Calculated properties

monoclinic MgBe2S3 (Cc, monoclinic), Al replacing Be, site 4a at 0.5 0.24 0.99, in the growth that favours it most by r²SCAN with HSE06 band edges -> formation energy with the Fermi level at midgap -0.43 eV
rhombohedral Ba2NH (R-3m, rhombohedral), missing Ba atom, in the growth that favours it most by r²SCAN with HSE06 band edges -> formation energy with the Fermi level at midgap 1.06 eV
cubic Sr6TiO8 (Fm-3m, cubic), missing O atom, site 24e at 0.2 0 0, in the growth that favours it most by r²SCAN with HSE06 band edges (remark: further charges may be stable) -> formation energy with the Fermi level at midgap -1.54 eV
rhombohedral SrLaSbTe (R3m, rhombohedral), missing Te atom, in the growth that favours it most by r²SCAN+rVV10 with HSE06 band edges (remark: further charges may be stable) -> formation energy with the Fermi level at midgap 0.38 eV
triclinic K3AlAs2 (P-1, triclinic), missing As atom, site 2i at 0.13 0.91 0.54, in the growth that favours it most by r²SCAN+rVV10 with HSE06 band edges (remark: further charges may be stable) -> formation energy with the Fermi level at midgap 0.73 eV
rhombohedral LaMg3Bi3 (R-3, rhombohedral), missing Bi atom, in the growth that favours it most by r²SCAN+rVV10 with HSE06 band edges -> formation energy with the Fermi level at midgap 1.99 eV
2H-SnS2 (P-3m1), Sb on Sn's site, in the growth that favours it most by r²SCAN+rVV10 with HSE06 band edges -> formation energy with the Fermi level at midgap 0.19 eV
orthorhombic Ba2BiInS5 (Cmc21, orthorhombic), In on the Bi site, in the growth that favours it most by r²SCAN+rVV10 with HSE06 band edges (remark: further charges may be stable) -> formation energy with the Fermi level at midgap 0.22 eV
Sr3W2O9 (C2/c), interstitial H, in the growth that favours it most by r²SCAN with HSE06 band edges -> formation energy with the Fermi level at midgap -0.09 eV
tetragonal SrLa2S2F4 (I4/mmm, tetragonal), missing La atom, in the growth that favours it most by r²SCAN with HSE06 band edges -> formation energy with the Fermi level at midgap 2.34 eV
monoclinic Y2O2(O2) (C2/m, monoclinic), N replacing O, site 4i at 0.41 0 0.56, in equilibrium with the phases into which the crystal would decompose by r²SCAN with HSE06 band edges -> formation energy with the Fermi level at midgap 4.11 eV
monoclinic Ba6Te3SeS2 (C2/m, monoclinic), missing Se atom, in the growth that favours it most by r²SCAN+rVV10 with HSE06 band edges (remark: further charges may be stable) -> formation energy with the Fermi level at midgap -0.74 eV